[DFT (PBEsol)] V₂PdGa (space group P4/mmm): wavenumber of the lowest-lying optical phonon at the Brillouin zone centre (negative if imaginary) = 158.5 cm^-1
[r²SCAN+D3(BJ)] I₈BrCl₃ (space group P1), -0.75% biaxial strain in the (100) plane: elastic strain energy = 0.221 meV atom⁻¹, average in-plane stress (σ_xx + σ_yy)/2 (tensile > 0) = -0.119 GPa
[r²SCAN+SOC] Sr₂SnPbSi (space group Pm), +2.4% biaxial strain in the (010) plane, other dimensions held: D(E) averaged from about 0.2 eV below to about 0.2 eV above E_F = 0.394 states/eV per atom, elastic strain energy = 10.07 meV atom⁻¹, average in-plane stress (σ_xx + σ_yy)/2 (tensile > 0) = 2.004 GPa
[BLYP] LiInO₂ (space group I4̄2d) (remark: doubtful: it includes the strain energy of another functional's geometry): enthalpy of formation = -1.78 eV/atom